Calculated properties

Compound	Space group	System	Method	Remark	Result
gas-phase ligand exchange between InCl<sub>3</sub> and Al(CH<sub>3</sub>)<sub>3</sub> to form In(CH<sub>3</sub>)Cl<sub>2</sub> and Al(CH<sub>3</sub>)<sub>2</sub>Cl	-	-	PBE0-D3(BJ)//ωB97X-D3(BJ)	not checked against measurements	enthalpy of reaction at 298 K -72.4 kJ/mol
Y-substituted Al<sub>0.75</sub>Sc<sub>0.25</sub>N in the layered hexagonal phase, kept flat, with Y at 8.33% cation-site occupancy	-	clamped to the wurtzite phase's (0001) plane at +1% biaxial strain, one quasi-random Al32Sc12Y4N48 cell	HSE06 on r2SCAN+rVV10 geometries	not checked against measurements	ΔE<sub>v</sub> (E<sub>v</sub> minus that of the wurtzite film, anion-referenced) 1.24 eV; conduction band offset (this phase's CBM minus the wurtzite film's, aligned on the anions) -0.56 eV
bixbyite In<sub>2</sub>O<sub>3</sub>	Ia-3, cubic	N incorporated on the O sublattice, charge -1, C1 symmetry, local vibrational mode: the only one, mainly a stretch of In-N	r2SCAN meta-GGA	-	fractional contribution of the defect's nitrogen atom to the kinetic energy of the mode 0.85; fraction of the mode's kinetic energy on one In atom 2.10 Å from the defect N atom 0.02; displacement angle θ relative to ⟨111⟩ (defect N) 20 deg
fluorinated Y<sub>2</sub>O<sub>3</sub>(111) surface of the bixbyite phase at a F coverage of 3.1 nm⁻²	-	reaction Y* + 3 F* + Sn(acac)2(g) → Y vacancy + YF2(acac)(g) + SnF(acac)(g) at a top Y atom (originally bonded to 3 O and 3 F), 1.94 nm² cell	rev-vdW-DF2//r2SCAN+rVV10	r2SCAN+rVV10 missed its lab check on which materials etch	ΔE<sub>overall</sub> per atom removed 6.86 eV
ion-pair production in the gas phase (e + HfCl<sub>4</sub>(PH<sub>3</sub>) → PH<sub>3</sub>⁺ + HfCl<sub>4</sub>⁻ + e)	-	-	PBE0-D3(BJ)//ωB97X-D3(BJ)	not checked against measurements	thermochemical threshold E<sub>th</sub>(0 K) 9.05 eV
wurtzite GaN	P63mc	Li on Ga's site next to Si on Ga's site, charge -1, Cs symmetry, local vibrational mode: the 2nd highest of 5 found about its light atoms, mainly a stretch of N-Si	r2SCAN meta-GGA	further local modes may be missing; may lie within the host's longitudinal optical band	fraction of the mode's kinetic energy on one N atom 1.79 Å from the defect Si atom 0.29; modal KE fraction (nearby N, higher value of 2) 0.14; fractional contribution of the defect's silicon atom to the kinetic energy of the mode 0.14; fraction of the mode's kinetic energy on a nearby N atom (smaller contribution of 2 such atoms) 0.07; kinetic energy distribution (KED) fraction for the more strongly contributing of 2 N atoms located 1.80 Å from the defect Si 0.05; kinetic energy distribution (KED) fraction for the more weakly contributing of 2 N atoms located 1.80 Å from the defect Si 0.04
gallium zinc oxide (amorphous, 1 Ga per 1 Zn)	-	Zn atom (neighbours O at 1.91, 1.96, 1.99 and 2.17 Å; nearest metal Ga at 2.85 Å; 4.55 Å from the defect) at an O vacancy (charge +1; the missing O was bonded to 2 Ga and 1 Zn; nearest metals Ga at 1.8 Å, Zn at 2.5 Å, Ga at 2.7 Å, Zn at 3.6 Å and Ga at 3.7 Å)	HSE06 on r2SCAN geometries	a learned potential made the glass; this form is never the stable one in HSE06	s-orbital spin population in the atom's PAW sphere 0.002 electrons; atomic p spin population (PAW sphere) 0.002 electrons; d spin density integrated over the atom's PAW sphere 0.000 electrons
clean NiAl(110) surface	-	F atom (bonded to W; F-W 1.85 Å) of intact adsorbed WF6, coverage 1.08 per nm²	RPBE ΔSCF on r2SCAN+rVV10 geometries	its lab check passed, but had no case like this; partly dissociated, with a bond stretched by over 18%; may be in another magnetic state; at best metastable, as a reacted form is lower	binding energy E<sub>b</sub> of the fluorine 1s level with respect to the Fermi energy after calibration to one experimental line 684.45 eV
reaction Rh(acac)(CO)2* → Rh(CH3C(O)CHC(CH2)O)(CO)2* + H* on Rh(111) precovered with 23.5 B per nm²	-	1.57 nm² cell, acac: acetylacetonate	harmonic transition-state theory on r2SCAN+rVV10//rev-vdW-DF2	the same calculation in rev-vdW-DF2 missed its lab check on clean surfaces' barriers; the layer has a lower arrangement that the search missed; the barrier may be too high, as the path starts above the reactants' lowest state; the surface itself rearranges; the search may have missed a lower arrangement of the layer; the slab's lower magnetic state isn't used; may be too fast, as any rise to the separated fragments isn't counted	log10 of the reactive sticking coefficient at 300 °C 0.0
reaction Ir(s) + O2(g) → IrO2(s)	-	-	r2SCAN+rVV10//rev-vdW-DF2	not checked against measurements	electronic energy of reaction -2.98 eV; reaction free energy ΔG(T = 200 °C, p<sub>i</sub> = 1 bar for each gas) -1.98 eV; reaction free energy ΔG(T = 300 °C, p<sub>i</sub> = 1 bar for each gas) -1.78 eV; reaction free energy ΔG(T = 400 °C, p<sub>i</sub> = 1 bar for each gas) -1.58 eV
NH<sub>3</sub> on an isolated monolayer of MoS<sub>2</sub>	-	coverage 0.72 per nm², intact	HSE06-D3//r2SCAN+rVV10	not checked against measurements	adsorption energy, negative when adsorption is favourable -0.19 eV
magnesium-doped zinc blende ZnO, 66.7 at.% on the cation sublattice	-	stress-free, one quasi-random Mg32Zn16O48 cell	DFT (PBEsol)	the same calculation in HSE06 missed its lab check	computed energy gap (counting any defect levels) 2.20 eV
the aqueous cleavage of the Si-N bond of SiF3-N(SiH3)2 (a cluster model of silicon nitride) by water (helped by H2SO4)	-	3 further explicit waters, etchant at 1 mol/L, its parts already together, associative path	ωB97M-V/SMD//B3LYP-D4	this method missed its lab check	reactant-complex free energy at 25 °C, referenced to the free reactants 24.4 kJ/mol; ΔG‡(TS1) vs. separated reactants (Si–O formation + H transfer, 25 °C) 39.0 kJ/mol; Gibbs free energy of the first intermediate (adduct) relative to the separated reactants at 25 °C 34.4 kJ/mol; relative free energy of the second transition structure (H transfer) at 25 °C, with the sum of the isolated reactants set to zero 47.5 kJ/mol; relative Gibbs energy of the adduct INT2 (25 °C, separated reactants as zero) 20.7 kJ/mol; Gibbs free energy of TS3 (Si-O bond formation) relative to the separated reactants at 25 °C 44.1 kJ/mol
MgO	Fm-3m, cubic	in shear on (111) along [-1-12], other stresses relaxed	r2SCAN meta-GGA	-	normal strain ε<sub>n</sub> across the shear plane at γ = 1.4% 0.0 %; normal strain ε<sub>n</sub> across the shear plane at γ = 3.5% 0.1 %; normal strain ε<sub>n</sub> across the shear plane at γ = 7% 0.4 %; normal strain ε<sub>n</sub> across the shear plane at γ = 10.5% 0.9 %; normal strain ε<sub>n</sub> across the shear plane at γ = 14% 1.6 %
4H-SiC	-	interstitial C adjacent to Al incorporated on the Si sublattice, 4H polytype, charge 0, Cs symmetry	r2SCAN meta-GGA	-	C–C bond length at the defect 1.286 Å; net spin magnetic moment 1 μ_B
α-Ti	P63/mmc	Zr on Ti's site next to a vacancy of Ti, in the lowest form on its migration path	r2SCAN meta-GGA	a rival form or path lies close; the same calculation in PBEsol missed its lab check	lowest eigenvalue of the elastic dipole tensor (positive for lattice expansion) -4.2 eV; second-largest principal component of the elastic dipole tensor (positive if the defect expands the lattice) -0.3 eV; largest eigenvalue of the defect force-dipole tensor (positive when the defect expands the lattice) 1.8 eV
HfCl<sub>4</sub> on the siloxane-terminated α-quartz SiO<sub>2</sub>(0001) surface	-	coverage 0.70 per nm², intact	RPBE-D3//r2SCAN+rVV10	not checked against measurements	adsorption energy, negative when adsorption is favourable -0.42 eV
an isolated pair of neutral N and I atoms	-	lowest electronic state found, classical scattering by the repulsive part of the potential, by centre-of-mass energy	scalar-relativistic PBE0	not checked against measurements	momentum transfer cross-section σ<sub>mt</sub> at a collision energy of 100 eV 3.15 Å²; momentum transfer cross-section σ<sub>mt</sub> at a collision energy of 300 eV 1.82 Å²; momentum transfer cross-section σ<sub>mt</sub> at a collision energy of 1000 eV 0.866 Å²; momentum transfer cross-section σ<sub>mt</sub> at a collision energy of 3000 eV 0.384 Å²
single CH<sub>4</sub> molecule on free-standing 1L h-BN with a triangular N-centred four-atom vacancy whose 6 edge atoms are replaced by O	-	-	HSE06-D3(BJ) on r2SCAN+rVV10 geometries	r2SCAN+rVV10 missed its lab check on the few such cases measured	ΔE<sub>ads</sub> in the physisorption well (negative when bound) -0.146 eV
Σ5 (310)[001] symmetric tilt GB in CsCl-type RuAl with Si on Ru sites	-	1.18 solute atoms per nm²	LAK + Landauer transport	the same calculation in r2SCAN missed its lab check on pure metals' clean boundaries; may not be converged	ΔRA relative to the clean boundary -0.040 fΩ m²; AR 2.52 fΩ m²; mean electron reflection probability 76.6 %; Landauer–Büttiker conductance per unit area 0.3036 ×10¹⁵ S/m²
a-HfO<sub>2</sub> slab with 6.7 surface OH per nm²	-	reaction O-[C6H11]* + Hf(NMe2)4 → O-Hf(NMe2)3* + [C6H11]NMe2 (Hf(NMe2)4 = tetrakis(dimethylamido)hafnium) at a full inhibitor layer of 3-hexyne (bound by hexyne + H* → C6H11*; 2.5 per nm²), less one molecule per cell,, 1.19 nm² cell, gas at 10 Pa	transition-state theory on r2SCAN+rVV10	not checked against measurements; an unconfirmed saddle; one patch of a glass that a learned potential made; the separated products may be too high; with estimated vibrations	log10(r<sub>net</sub> / s⁻¹) per site at 150 °C, competing reactions neglected -8.9; log10(r<sub>net</sub> / s⁻¹) per site at 250 °C, competing reactions neglected -8.6; log10(r<sub>net</sub> / s⁻¹) per site at 350 °C, competing reactions neglected -8.4
Ge	-	N–vacancy pair, net spin 1 μB at charge 0 and 0 μB at charge -1	HISS	the spin is unsure; this method missed its lab check	(0/-) level relative to the valence band maximum 0.39 eV; (0/-) level's depth below the conduction band minimum 0.67 eV
ordered Hf<sub>0.5</sub>Zr<sub>0.5</sub>O<sub>2</sub>	Cmmm, orthorhombic	Si incorporated on the Zr sublattice	HSE06 hybrid DFT	this charge state isn't settled	closest silicon–oxygen distance, charge state +4 1.60 Å; Si off-site displacement, q = +4 0.78 Å; closest silicon–oxygen distance, charge state 0 1.85 Å; Si off-site displacement, q = 0 0.01 Å; closest silicon–oxygen distance, charge state -1 1.82 Å; Si off-site displacement, q = -1 0.04 Å
corundum (Al<sub>2</sub>O<sub>3</sub>)	-	Ga incorporated on the Al sublattice adjacent to C incorporated on the O sublattice, charge -2, atom: Al with 3 O at 1.77 to 1.84 Å and 1 C at 1.99 Å, part of the defect	HSE06 ΔSCF on r2SCAN geometries	such values missed their lab check, which had only other elements	Al 2p XPS chemical shift relative to the defect-free host -1.44 eV